First-principles data

1. CsNpSnSe3 (cesium neptunium tin selenide) (P2_1/m, No. 11): r2SCAN+rVV10 average Bader charge of Cs 0.80 e, average Bader charge of Np 1.78 e, average Bader charge of Sn 0.72 e, average Bader charge of Se -1.10 e
2. Sr3Cu2Sc2O5S2 (I4/mmm, No. 139): DFT (r2SCAN) average Bader charge of Sr 1.57 e, average Bader charge of Cu 0.42 e, average Bader charge of Sc 2.03 e, average Bader charge of O -1.44 e, average Bader charge of S -1.19 e
3. Y6C2TeS3 (C2/m): DFT (r2SCAN) average Bader charge of Y 1.79 e, average Bader charge of C -2.37 e, average Bader charge of Te -1.38 e, average Bader charge of S -1.55 e
4. La-Co-Cu compound La2Co2Cu (Immm, No. 71): DFT (r2SCAN) average Bader charge of La 1.12 e, average Bader charge of Co -0.76 e, average Bader charge of Cu -0.72 e
5. Ba2TiGe2O8 (P4bm): DFT (r2SCAN) average Bader charge of Ba 1.68 e, average Bader charge of Ti 2.28 e, average Bader charge of Ge 2.42 e, average Bader charge of O -1.31 e
6. Ti5C4O (Immm, No. 71): DFT (r2SCAN) average Bader charge of Ti 1.79 e, average Bader charge of C -1.89 e, average Bader charge of O -1.42 e
7. Ca4NpN4 (calcium neptunium nitride) (C2/m, No. 12): DFT (r2SCAN) average Bader charge of Ca 1.35 e, average Bader charge of Np 2.21 e, average Bader charge of N -1.74 e
8. TaVF6 (R-3m): r2SCAN+U average Bader charge of Ta 2.82 e, average Bader charge of V 1.70 e, average Bader charge of F -0.75 e
9. LaNiRhSnAs (P4/nmm, No. 129): DFT (r2SCAN) average Bader charge of La 1.58 e, average Bader charge of Ni -0.11 e, average Bader charge of Rh -1.04 e, average Bader charge of Sn 0.29 e, average Bader charge of As -0.71 e
10. Fe2Pd5Pt5 (C2/m): DFT (r2SCAN) average Bader charge of Fe 0.98 e, average Bader charge of Pd -0.03 e, average Bader charge of Pt -0.36 e
11. Fe2P2O7 (iron(II) pyrophosphate) (P2_1/c, No. 14): r2SCAN+U average Bader charge of Fe 1.56 e, average Bader charge of P 3.89 e, average Bader charge of O -1.56 e
12. RbPbCrCl6 (P312): r2SCAN+U+rVV10 average Bader charge of Rb 0.89 e, average Bader charge of Pb 1.34 e, average Bader charge of Cr 1.68 e, average Bader charge of Cl -0.65 e